HSE06+D3(BJ)//r²SCAN+rVV10 run on Mg_4/SiO2(101) (α-cristobalite, 2.4 OSiMe3 nm⁻², 2.4 OH nm⁻²), putative global minimum, unreacted with the surface (remark: the same calculation in r2SCAN+rVV10 missed its lab check; an atom lies within the surface; includes the cost of raising sunken adatoms to the surface) finished: binding energy per atom against isolated adatoms (positive if bound) = 0.04 eV
rev-vdW-DF2 run on Ru_5/α-Al2O3(0001) (fluorinated surface, 15.3 bridging F nm⁻²), putative global minimum, unreacted with the surface (remark: the same calculation in r2SCAN+rVV10 missed its lab check) finished: binding energy per atom against isolated adatoms (positive if bound) = 3.52 eV, energy to detach one atom as an isolated adatom = 4.77 eV, energy per atom relative to the bulk metal = 3.51 eV, binding energy per atom against free atoms (positive if bound) = 3.64 eV, energy to split into adsorbed clusters of 3 and 2 atoms = 5.77 eV
RPBE run on a 6-atom Pd cluster on θ-TaN(0001), with a full layer of NH in the places of the next N, lowest form found, unreacted with the surface (remark: the same calculation in r2SCAN+rVV10 missed its lab check; a larger cell may hold a lower, longer shape; an idealized termination) finished: binding energy per atom against isolated adatoms (positive if bound) = 1.34 eV, energy to detach one atom as an isolated adatom = 2.00 eV, binding energy per atom against free atoms (positive if bound) = 1.68 eV, energy to split into adsorbed clusters of 3 and 3 atoms = 2.65 eV
PBEsol run on In_4 cluster adsorbed on Ag(111), putative global minimum, unreacted with the surface (remark: the same calculation in r2SCAN+rVV10 missed its lab check; a larger cell may hold a lower, longer shape) finished: binding energy per atom against isolated adatoms (positive if bound) = 0.23 eV, energy to detach one atom as an isolated adatom = 0.40 eV, binding energy per atom against free atoms (positive if bound) = 2.75 eV, energy to split into adsorbed clusters of 2 and 2 atoms = 0.53 eV
HSE06+D3(BJ)//r²SCAN+rVV10 run on a 2-atom Au cluster on Si(111), with one H on each top Si atom, lowest form found, including any reaction with the surface (remark: the same calculation in r2SCAN+rVV10 missed its lab check; it reacts with the surface, and a lower structure may well be missing) finished: binding energy per atom against isolated adatoms (positive if bound) = 1.11 eV